fluorinated wurtzite ZnO(10$\bar{1}$0) slab, 11.9 F per nm², surface Zn atom (bonded to O and 2 F, and to Cl of the adsorbate; 0.1 Å below the adsorbate-free surface's top heavy atom) beside reacted TaCl5 (split into Cl4Ta (on F, O and Zn) and Cl (on Zn)), coverage = 0.75/nm2; PBEsol ΔSCF on r2SCAN+rVV10 geometries (remark: its lab check passed, but had no case like this; the surface is metastable, as it has a lower form; its calibration, in a metal, may not carry over; other products may be lower); Zn 2p3/2 core ionization energy (relative to the vacuum level of the surface with no adsorbate, calibrated using one experimental peak) 1028.79 eV